## FeB-type TiSi, [100] axis strained by -3.6%, remaining dimensions unchanged
PET-OMat-S (machine-learned potential) results
E_strained − E_unstrained: 13.57 meV per atom
uniaxial stress (+ tensile, − compressive): -8.303 GPa

## tetragonal Zn3AuMn4 [P4/mmm], [100] axis strained by +1%, remaining dimensions unchanged
DFT-PBEsol results
net spin moment: 1.75 μB per atom

## monoclinic ordered Sn0.25Ge0.25Si0.5O2 [C2]
r²SCAN+rVV10 results
hole conductivity effective mass (directional harmonic mean): 2.965 m0

## hexagonal WTaSe2Te2 [P-6m2]
rev-vdW-DF2 results
a-axis lattice constant: 3.486 angstrom
c lattice constant: 13.48 angstrom
crystal density: 9.104 g/cm³
mean NN distance: 2.673 angstrom
shortest Se–neighbor distance in the first coordination shell: 2.615 angstrom
longest Se–neighbour distance in the first coordination sphere: 2.615 angstrom

## trigonal ordered Mg0.25Cd0.5Zn0.25O [P3m1], ε_biax = -1% in the (11-20) plane
DFT-PBE results
average electron effective mass: 0.12 m0

## hexagonal ReTaSe4 [P-6m2], at p = 1 GPa
PBE+D3(BJ) results
a-axis lattice constant: 3.370 angstrom
c lattice constant: 12.16 angstrom
crystal density: 9.485 g/cm³
mean NN distance: 2.549 angstrom
shortest Se–neighbor distance in the first coordination shell: 2.518 angstrom
longest Se–neighbour distance in the first coordination sphere: 2.581 angstrom

## L12 Zn3Nb
PET-OMat-S (machine-learned potential) results
modulus of rigidity (Hill average): 70.07 GPa
Hill-averaged Young's modulus: 176.9 GPa
elastic tensor component C11: 188.6 GPa
elastic tensor component C12: 91.84 GPa
elastic tensor component C44: 89.84 GPa
Hill-averaged Poisson ratio: 0.262

## BaAl2ZrO6 [I-42m]
rSCAN results
heat of formation: -3.16 eV atom⁻¹

## tetragonal Zn2SnMgO4 [P-42m]
WC results
remark: doubtful
average electron effective mass: 0.41 m0

## trigonal VMnAsSb [P3m1], at p = 2 GPa
DFT-PBEsol results
net spin moment: 0.84 μB per atom

## rhombohedral ordered Sn0.5Ge0.5O2 [R-3m]
DFT-PBEsol results
remark: doubtful
hole conductivity effective mass (directional harmonic mean): 3.804 m0

## tetragonal ordered Sr2Mo0.5W0.5CrO6 [I4/mmm]
rSCAN results
remark: not the ground state; doubtful
atomic volume: 12.1 Å3/atom

## cubic B4PN3 [P-43m]
MACE-MPA-0 (machine-learned potential) results
K_0: 222 GPa

## trigonal GaBaGeH [P3m1], ε_biax = +4.5% in the (11-20) plane
DFT-PBE results
minimum optical phonon frequency ω_min at the Γ point (imaginary modes negative): 76.87 cm^-1

## GeSi5N8 [Pm], +1.5% uniaxial strain along [010]
HSE06@PBE results
calculated band gap E_g: 5.20 eV

## antifluorite K2Te
HSE06@PBE results
calculated band gap E_g: 2.81 eV

## cubic InP [F-43m]
GW (G0W0@PBE) results
calculated band gap E_g: 0.89 eV
lab value: band gap = 1.3 eV (300 K)

## orthorhombic MoZrPBr [Pmm2]
PBE+D3(BJ) results
heat of formation: -0.66 eV atom⁻¹

## tetragonal ordered Hf0.5Zr0.5O2 [I4_1/a], -0.8% [001] uniaxial strain
DFT-PBE results
remark: doubtful
hole conductivity effective mass (directional harmonic mean): 1.545 m0

## SrAl2PbO6 [P4/mmm], at 16 GPa
revTPSS results
electronic density of states near the Fermi level (within about 0.2 eV): 0.389 states/eV per atom

## orthorhombic InScYN3 [Imm2]
PET-OMAD-S (machine-learned potential) results
relative energy taking the C2/m atomic ordering with 71% unlike-species pairs as zero: -12.28 meV per atom

## trigonal AlSbNP [P3m1]
PBE+D3(BJ) results
heat of formation: -0.17 eV atom⁻¹

## hexagonal Al2GaN3 [P6_3mc]
DFT-PBEsol results
heat of formation: -1.22 eV atom⁻¹

## SnMo6S8 Chevrel phase
DFT-PBE results
remark: doubtful
electronic density of states near the Fermi level (within about 0.4 eV): 0.470 states/eV per atom

## orthorhombic ordered Sn0.5Ge0.5O [Cmc2_1]
rev-vdW-DF2 results
a-axis lattice constant: 4.701 angstrom
cell parameter along the b axis: 4.902 angstrom
c lattice constant: 11.45 angstrom
crystal density: 5.621 g/cm³
mean NN distance: 1.985 angstrom

## L21 AlFe2V
BLYP results
electronic density of states near the Fermi level (within about 0.2 eV): 0.075 states/eV per atom

## orthorhombic Al3CuNiCo [Amm2]
DFT-r2SCAN results
a-axis lattice constant: 2.846 angstrom
cell parameter along the b axis: 4.083 angstrom
c lattice constant: 12.31 angstrom
crystal density: 6.087 g/cm³
mean NN distance: 2.464 angstrom

## cubic Na3PBr6 [Fm-3m], at p = 1 GPa
PET-OMAD-S (machine-learned potential) results
atomic volume: 28.9 Å3/atom

## tetragonal Al2Hg2Li [P4/nmm]
DFT-PBEsol results
electronic density of states near the Fermi level (within about 0.2 eV): 0.416 states/eV per atom

## SrLaGaO4 [I4mm], +0.5% biaxial strain in the (110) plane
DFT-PBEsol results
calculated smallest valence-to-conduction band gap at the same k-point: 3.455 eV

## monoclinic AgAuRh2 [P2/m]
MACE-MPA-0 (machine-learned potential) results
modulus of rigidity (Hill average): 61.72 GPa
Hill-averaged Young's modulus: 164.7 GPa
Hill-averaged Poisson ratio: 0.334
longitudinal wave speed c_L in a polycrystal: 4.306 km s⁻¹
v_t (polycrystal): 2.150 km s⁻¹
Θ_D (elastic): 285.7 K

## hexagonal Al2NP [P-6m2]
DFT (LDA) results
atomic volume: 19.1 Å3/atom